Simulation summary

orthorhombic lithium superoxide was studied in r2SCAN, with HSE06's ε∞, where its ω_max(Γ) with LO–TO splitting equals 1247 cm⁻¹ and its static birefringence equals 0.813.